Simulation summary

crystal; symmetry; case; functional; remark; result
tetragonal AgAsCu₂S₄; I-42m; V_{Cu}; r²SCAN with HSE06 band edges; -; "(0/1-) defect level above the top of the valence band 0.04 eV; (0/1-) defect level below the bottom of the conduction band 1.16 eV"
tetragonal P₂PrRh₂; P4/nmm; -; DFT (r2SCAN); -; "dNN(Rh–P) 2.34 angstrom; dNN(Pr–P) 3.12 angstrom"
hexagonal Au₂Ga₂In; P6₃/mmc; (10-11)-oriented surface, outermost layer Au, subsurface Ga; DFT (r2SCAN); -; work function Φ 4.3 eV
HfTe3; P21/m; (100) surface, ending in Te over Te and Hf; r²SCAN+rVV10; -; vertical relaxation of surface tellurium (negative towards the centre of the slab) 0.18 angstrom
orthorhombic BaGa₄Sr₂; Immm; (011)-oriented surface, outermost layer half a layer of Ba, subsurface Sr; DFT (r2SCAN); -; vertical relaxation of surface barium (negative towards the centre of the slab) -0.24 angstrom
Ca2Zr7O16; R-3; neutral O vacancy, site 6c at 0 0 0.42, O-rich; DFT (r2SCAN); -; "formation energy without structural relaxation 6.25 eV; total moment difference (final − initial) 0.0 μ_B"
rhombohedral Bi₅Cl₁₂Ga₃; R-3c; (0001)-oriented surface, outermost layer Bi, subsurface 3 Cl; r²SCAN+rVV10; -; surface formation energy 0.2 J/m2
monoclinic CdCu₂SSe₃Sn; Cm; Al_{Sn}; r²SCAN with HSE06 band edges; -; "(0/1-) defect level above the top of the valence band 0.04 eV; (0/1-) defect level below the bottom of the conduction band 0.70 eV"
fluorite-type CaF₂; -; Al diffusing interstitially, charge state +1; RPA+ on r²SCAN's orbitals; this method missed its lab check; E_mig for diffusion in three dimensions 1.21 eV
hexagonal AlC₂Cr₂Ti; P6₃/mmc; (10-12)-oriented surface, outermost layer Cr, subsurface half a layer of Al₂C₂, Cr, C and 2 Ti; DFT (r2SCAN); -; vertical relaxation of surface chromium (negative towards the centre of the slab) -0.28 angstrom
YAlO3; Pnma; (110) surface, ending in O over half a plane of O and Y, from the bulk band edges; hybrid DFT (HSE06); -; VBM depth below vacuum 7.7 eV
β-N₄Si₃; -; V_{Si}-Oᵢ associate; hybrid DFT (HSE06); "the host may rearrange around v_Si–O_i(-6); v_Si–O_i(-6) may not be converged; v_Si–O_i can rearrange into a lower defect; v_Si(-4) may not be converged; v_Si can rearrange into a lower defect; the host may rearrange around O_i(-2)"; binding energy (n-type limit, EF = Ec, positive = bound) -1.89 eV
monoclinic CeK₃P₂S₈; P2₁/c; (100)-oriented surface, outermost layer P, subsurface 2 S; r²SCAN+rVV10; -; vertical relaxation of surface phosphorus (negative towards the centre of the slab) -0.30 angstrom
TiO2; -; Au migration by the interstitial mechanism, rutile, charge +3; DFT (r2SCAN); "The test that the top is a first-order saddle didn't settle; this method missed its lab check"; diffusion barrier along [0 0 1] 0.87 eV
LaAuSe2; Pbcm; (100) surface, ending in half a plane of Au over Se, from the bulk band edges; r²SCAN+rVV10; -; electron affinity (EA) 4.1 eV
tetragonal B₂La₃N₃Ni₂; I4/mmm; (101)-oriented surface, outermost layer Ni, subsurface B; DFT (r2SCAN); -; work function Φ 2.9 eV
stannite Cu₂GeHgS₄; -; (110)-oriented surface, outermost layer half a layer of Cu, subsurface S; DFT (r2SCAN); -; surface formation energy 0.6 J/m2
tetragonal FeGa₈Tb₂; P4/mmm; (001)-oriented surface, outermost layer TbGa, subsurface 2 Ga and TbGa; DFT (r2SCAN); -; work function Φ 3.0 eV
orthorhombic O₁₁P₂W₂; Pnma; -; DFT (r2SCAN); -; atomization energy per atom with SOC 5.85 eV per atom
monoclinic Ga₂In₅Mg₅; C2/m; (311)-oriented surface, outermost layer Ga2In5Mg5, subsurface Ga2In5Mg5; DFT (r2SCAN); -; azimuthally averaged tensile surface stress 1.0 N/m
CoPdP; P4/nmm; (100) surface, ending in CoPdP over CoPdP; DFT (r2SCAN); -; work function Φ 4.9 eV
orthorhombic Rb₂Se₃; Cmc2₁; (010)-oriented surface, outermost layer Se, subsurface 2 Se; r²SCAN+rVV10; -; surface formation energy 0.4 J/m2
corundum Al₂O₃; R-3c; C diffusing interstitially, charge state +4; hybrid DFT (HSE06); r2SCAN's barrier changed by +0.65 eV from the smaller supercell to the larger, so it may not be converged in the cell's size; barrier to long-range migration in three dimensions 4.09 eV
Cd4Te3S; Pmm2; (001) surface, ending in half a plane of Cd over 2 Te, from the bulk band edges; hybrid DFT (HSE06); -; electron affinity (EA) 4.1 eV